Simulation summary

When m-lanthanum niobate is calculated with GGA-PBE (remark: doubtful: it includes the strain energy of another functional's geometry), the formation energy is -3.11 eV/atom.

When Hf3WAl2C2 (space group P3m1) is calculated with r2SCAN meta-GGA, the formation energy is -0.61 eV/atom.

When MgGeP2 (space group R-3m) is calculated with GGA-PBEsol, the formation energy is -0.14 eV/atom.

We ran vdW-DF2 on TiTaCu2 (space group Pmmm) and found that its formation energy is 0.05 eV/atom.